Simulation summary

Q: What does r²SCAN give for a tantalum–lutetium defect pair (Ta_Hf–Lu_Hf) in monoclinic hafnia (in the q = 0 charge state) (remark: such values missed their lab check, which had only other elements)?
A: The initial-state Hf 4f BE shift vs. pristine bulk (one atom, 3.1 Å from defect center) is -0.11 eV.